Simulation summary

## 3C-SiC (F-43m) with V on 6.25% of the Si sites (3.0×10²¹ cm⁻³), periodic array of neutral dopants, at the undoped r2SCAN lattice, site symmetry -42m, no spin-orbit coupling
TASK on r²SCAN geometries results
remark: not checked against measurements; another form is close in energy, and other methods may prefer it
valence-band shift ΔE<sub>v</sub> relative to the undoped crystal, aligned at the host cores: -0.234 eV
VBM spectral weight: 86 %
VBM weight on V: 4.5 %
valence-band-edge spin splitting ΔE<sub>v</sub> (minority − majority): 0.021 eV
energy shift of the bottom of the conduction band on doping, with the cores of the host atoms lined up: -0.003 eV
unfolded spectral weight of the conduction band minimum: 80 %

## Zn2SnO4 (P4122) with H on 3.12% of the O sites (1.5×10²¹ cm⁻³), periodic array of neutral dopants, site beside 3 Zn and 1 Sn, at the undoped r2SCAN lattice, site symmetry 1, no spin-orbit coupling
r2SCAN results
remark: not checked against measurements
valence-band shift ΔE<sub>v</sub> relative to the undoped crystal, aligned at the host cores: -0.042 eV
VBM spectral weight: 88 %
VBM weight on H: 0.0 %
energy shift of the bottom of the conduction band on doping, with the cores of the host atoms lined up: 0.243 eV
unfolded spectral weight of the conduction band minimum: 92 %
H contribution to the conduction band minimum: 3.0 %

## F-43m phase of BP with C-for-B substitution at 6.25% of the B positions (doping level 2.7×10²¹ cm⁻³), neutral dopants in a periodic supercell, undoped r2SCAN lattice parameters, without SOC
HSE06 on r²SCAN geometries results
remark: not checked against measurements
valence-band shift ΔE<sub>v</sub> relative to the undoped crystal, aligned at the host cores: -0.143 eV
VBM spectral weight: 97 %
VBM weight on C: 2.2 %
energy shift of the bottom of the conduction band on doping, with the cores of the host atoms lined up: -0.271 eV
unfolded spectral weight of the conduction band minimum: 89 %
C contribution to the conduction band minimum: 6.6 %

## rutile GeO2 (P42/mnm) with Mo on 6.25% of the Ge sites (2.2×10²¹ cm⁻³), periodic array of neutral dopants, at the undoped r2SCAN lattice, no spin-orbit coupling
TASK on r²SCAN geometries results
remark: not checked against measurements
valence-band shift ΔE<sub>v</sub> relative to the undoped crystal, aligned at the host cores: -0.039 eV
VBM spectral weight: 99 %
VBM weight on Mo: 0.2 %
valence-band-edge spin splitting ΔE<sub>v</sub> (minority − majority): 0.005 eV
energy shift of the bottom of the conduction band on doping, with the cores of the host atoms lined up: 0.270 eV
unfolded spectral weight of the conduction band minimum: 90 %

## diamond (Fd-3m) with B_C defects at a concentration of 5.5×10²¹ cm⁻³ (site fraction 3.12%), neutral dopants in a periodic supercell, undoped r2SCAN lattice parameters, without SOC
r2SCAN results
remark: not checked against measurements
valence-band shift ΔE<sub>v</sub> relative to the undoped crystal, aligned at the host cores: 0.397 eV
VBM spectral weight: 94 %
VBM weight on B: 6.1 %
energy shift of the bottom of the conduction band on doping, with the cores of the host atoms lined up: 0.261 eV
unfolded spectral weight of the conduction band minimum: 98 %
B contribution to the conduction band minimum: 2.2 %

## bulk BAs (F-43m) in which 1.56% of the boron sites are occupied by carbon (impurity density 5.7×10²⁰ cm⁻³), neutral dopants in a periodic supercell, undoped r2SCAN lattice parameters, without SOC
LAK on r²SCAN geometries results
remark: not checked against measurements; its carriers are neither clearly free nor bound
valence-band shift ΔE<sub>v</sub> relative to the undoped crystal, aligned at the host cores: -0.032 eV
VBM spectral weight: 99 %
VBM weight on C: 0.6 %
energy shift of the bottom of the conduction band on doping, with the cores of the host atoms lined up: -0.084 eV
unfolded spectral weight of the conduction band minimum: 90 %
C contribution to the conduction band minimum: 5.2 %

## 2H-WS<sub>2</sub> (P63/mmc) doped on the S site to Sb/(Sb + S) = 6.25% (2.3×10²¹ cm⁻³), neutral dopants periodically arranged in the layered bulk, cell fixed to the undoped r2SCAN+rVV10 one, spin-orbit interaction omitted
LAK on r²SCAN+rVV10 geometries results
remark: not checked against measurements; its carriers are neither clearly free nor bound
valence-band shift ΔE<sub>v</sub> relative to the undoped crystal, aligned at the host cores: 0.194 eV
VBM spectral weight: 92 %
VBM weight on Sb: 5.1 %
valence-band-edge spin splitting ΔE<sub>v</sub> (minority − majority): 0.061 eV
energy shift of the bottom of the conduction band on doping, with the cores of the host atoms lined up: 0.017 eV
unfolded spectral weight of the conduction band minimum: 91 %

## bulk InP (F-43m) in which 1.56% of the indium sites are occupied by carbon (impurity density 3.1×10²⁰ cm⁻³), q = 0 dopants in a periodic supercell, undoped-host r2SCAN+rVV10 lattice parameters, 3m site symmetry, scalar-relativistic
r2SCAN results
remark: not checked against measurements; another form is close in energy, and other methods may prefer it
valence-band shift ΔE<sub>v</sub> relative to the undoped crystal, aligned at the host cores: -0.013 eV
VBM spectral weight: 78 %
VBM weight on C: 1.0 %
valence-band-edge spin splitting ΔE<sub>v</sub> (minority − majority): 0.027 eV
energy shift of the bottom of the conduction band on doping, with the cores of the host atoms lined up: -0.195 eV
unfolded spectral weight of the conduction band minimum: 61 %

## GaAs (F-43m) with Tl on 6.25% of the Ga sites (1.4×10²¹ cm⁻³), periodic array of neutral dopants, at the undoped r2SCAN lattice, no spin-orbit coupling
HSE06 on r²SCAN geometries results
remark: not checked against measurements
valence-band shift ΔE<sub>v</sub> relative to the undoped crystal, aligned at the host cores: 0.059 eV
VBM spectral weight: 96 %
VBM weight on Tl: 2.9 %
energy shift of the bottom of the conduction band on doping, with the cores of the host atoms lined up: -0.018 eV
unfolded spectral weight of the conduction band minimum: 100 %
Tl contribution to the conduction band minimum: 4.0 %

## InN (P63mc) at a doping level of 2.0×10²¹ cm⁻³ (6.25% substitution of In by Sn), neutral dopants in a periodic supercell, undoped r2SCAN lattice parameters, without SOC
HSE06 on r²SCAN geometries results
remark: not checked against measurements
valence-band shift ΔE<sub>v</sub> relative to the undoped crystal, aligned at the host cores: -0.071 eV
VBM spectral weight: 90 %
VBM weight on Sn: 0.3 %
energy shift of the bottom of the conduction band on doping, with the cores of the host atoms lined up: -0.334 eV
unfolded spectral weight of the conduction band minimum: 97 %
Sn contribution to the conduction band minimum: 4.4 %

## Zn<sub>2</sub>SnO<sub>4</sub> (P<sub>4122</sub>) with 12.5% of the Zn sites occupied by Si (3.1×10²¹ cm⁻³), periodic neutral impurity centers of point group 1, first coordination shell of 4 O, pristine r2SCAN lattice vectors, non-SOC calculation
TASK on r²SCAN geometries results
remark: not checked against measurements; the host is distorted throughout the cell
valence-band shift ΔE<sub>v</sub> relative to the undoped crystal, aligned at the host cores: -0.047 eV
VBM spectral weight: 60 %
VBM weight on Si: 0.1 %

## phosphorus-doped SnO<sub>2</sub> (P42/mnm) with [P_Sn] = 5.7×10²⁰ cm⁻³ (2.08% of that sublattice), neutral dopants in a periodic supercell, undoped r2SCAN lattice parameters, without SOC
TASK on r²SCAN geometries results
remark: not checked against measurements
valence-band shift ΔE<sub>v</sub> relative to the undoped crystal, aligned at the host cores: 0.055 eV
VBM spectral weight: 89 %
VBM weight on P: 0.0 %
energy shift of the bottom of the conduction band on doping, with the cores of the host atoms lined up: -0.136 eV
unfolded spectral weight of the conduction band minimum: 98 %
P contribution to the conduction band minimum: 1.6 %

## 2H-MoS2 (P63/mmc) with Tc on 4.17% of the Mo sites (7.7×10²⁰ cm⁻³), bulk layered crystal, periodic array of neutral dopants, at the undoped r2SCAN+rVV10 lattice, site symmetry mm2, no spin-orbit coupling
LAK on r²SCAN+rVV10 geometries results
remark: not checked against measurements; another form is close in energy, and other methods may prefer it
valence-band shift ΔE<sub>v</sub> relative to the undoped crystal, aligned at the host cores: -0.032 eV
VBM spectral weight: 95 %
VBM weight on Tc: 4.1 %
valence-band-edge spin splitting ΔE<sub>v</sub> (minority − majority): 0.055 eV

## HfS2 (P-3m1) with Cl on 1.04% of the S sites (3.1×10²⁰ cm⁻³), bulk layered crystal, periodic array of neutral dopants, at the undoped r2SCAN+rVV10 lattice, no spin-orbit coupling
TASK on r²SCAN+rVV10 geometries results
remark: not checked against measurements
valence-band shift ΔE<sub>v</sub> relative to the undoped crystal, aligned at the host cores: -0.029 eV
VBM spectral weight: 98 %
VBM weight on Cl: 0.2 %
energy shift of the bottom of the conduction band on doping, with the cores of the host atoms lined up: -0.036 eV
unfolded spectral weight of the conduction band minimum: 80 %
Cl contribution to the conduction band minimum: 0.2 %

## GaAs (F-43m) with Tl on 3.12% of the Ga sites (6.9×10²⁰ cm⁻³), periodic array of neutral dopants, at the undoped r2SCAN lattice, no spin-orbit coupling
HSE06 on r²SCAN geometries results
remark: not checked against measurements
valence-band shift ΔE<sub>v</sub> relative to the undoped crystal, aligned at the host cores: 0.033 eV
VBM spectral weight: 98 %
VBM weight on Tl: 1.6 %
energy shift of the bottom of the conduction band on doping, with the cores of the host atoms lined up: -0.009 eV
unfolded spectral weight of the conduction band minimum: 100 %
Tl contribution to the conduction band minimum: 1.9 %

## In<sub>2</sub>O<sub>3</sub>:Pb (Ia-3, [Pb] = 4.8×10²⁰ cm⁻³, 1.56% of In sites), periodic neutral impurity centers of point group 2, first coordination shell of 6 O, pristine r2SCAN lattice vectors, non-SOC calculation
r2SCAN results
remark: not checked against measurements; another form is close in energy, and other methods may prefer it
valence-band shift ΔE<sub>v</sub> relative to the undoped crystal, aligned at the host cores: -0.019 eV
VBM spectral weight: 99 %
VBM weight on Pb: 0.0 %
energy shift of the bottom of the conduction band on doping, with the cores of the host atoms lined up: -0.146 eV
unfolded spectral weight of the conduction band minimum: 93 %
Pb contribution to the conduction band minimum: 5.6 %

## bulk InAs (F-43m) in which 3.12% of the arsenic sites are occupied by tin (impurity density 5.6×10²⁰ cm⁻³), periodically arranged neutral impurities, cell dimensions from r2SCAN+rVV10 for the undoped crystal, no spin-orbit interaction
LAK on r²SCAN geometries results
remark: not checked against measurements
valence-band shift ΔE<sub>v</sub> relative to the undoped crystal, aligned at the host cores: 0.220 eV
VBM spectral weight: 76 %
VBM weight on Sn: 14 %
energy shift of the bottom of the conduction band on doping, with the cores of the host atoms lined up: 0.091 eV
unfolded spectral weight of the conduction band minimum: 96 %
Sn contribution to the conduction band minimum: 1.1 %